HSE06-D3(BJ)//r2SCAN+rVV10 predicts that the reaction O-H* + MoCl5 → O-MoCl4* + HCl at a full inhibitor layer of trimethoxy(propyl)silane (bound by Si(nPr)(OMe)3 + H* → SiC5H13O2* + CH4O; 2.3 per nm²) on hydroxylated monoclinic ZrO2(-111), with 4.5 bridging OH per nm² (1.33 nm² cell) (remark: not checked against measurements; a product has no bond to the surface, and might desorb; a surface atom is drawn up, over an unknown barrier; other bonds change too) has an energy change of reaction from isolated reactants to adsorbed products of -0.89 eV and a reaction energy from the separated reactants to the separated products of -0.40 eV.

optB88-vdW//rev-vdW-DF2 predicts that the reaction C2H5* → C2H4* + H* on Si-terminated Mo3Si(110) (remark: not checked against measurements) has an energy of reaction with all species adsorbed separately of 0.80 eV.

r2SCAN+rVV10//rev-vdW-DF2 predicts that CHC(O)CHC(C)O(a) → CC(O)CHC(C)O(a) + H(a) on the Rh(211) facet (remark: not checked against measurements; the slab's lower magnetic state isn't used) has an energy of reaction with all species adsorbed separately of -0.66 eV.

optB88-vdW//r2SCAN+rVV10 gives the reaction Mo(CO)6 → Mo(CO)5* + CO* at a full inhibitor layer of hexanethiol (bound by HexSH → C6H13* + S* + ½ H2; 2.6 per nm²) on clean Mo(110) (1.54 nm² cell) (remark: not checked against measurements; other bonds change too; the inhibitors move aside, over an unknown barrier) an energy change of reaction from isolated reactants to adsorbed products of -0.90 eV.

r2SCAN+rVV10//rev-vdW-DF2 predicts that the dissociation step SiCl3OH(a) → SiCl3(a) + OH(a) on the Si-terminated (10-11) slab of hexagonal MoSi2 (remark: not checked against measurements) has an energy of reaction with all species adsorbed separately of -0.43 eV.

optB88-vdW//rev-vdW-DF2 predicts that the reaction Ru(cymene)(chd)* + O* → Ru(chd)* + cyclo[C(CH(CH3)2)CHCHC(CH3)(O)CHCH]* on Ru(10-15) (chd: 1,3-cyclohexadiene, cymene: p-cymene) (remark: this method puts whole depositions too far uphill) has an energy of reaction with all species adsorbed separately of 0.81 eV.

optB88-vdW//rev-vdW-DF2 gives the reaction H2O* + Cl* → HCl* + OH* on Ru/Si-terminated CsCl-type RuSi(110) (remark: not checked against measurements) an energy of reaction with all species adsorbed separately of 0.38 eV.

r2SCAN+rVV10 gives the reaction N-H* + GeCl4 → N-GeCl3* + HCl on amorphous Si3N4 with 4.3 NH2 and 4.3 NH per nm² (1.16 nm² cell) (remark: not checked against measurements; its edge-sharing tetrahedra may be unusually reactive; one patch of a glass that a learned potential made; the slab has a lower form) a reaction energy from the separated reactants to the separated products of -0.06 eV.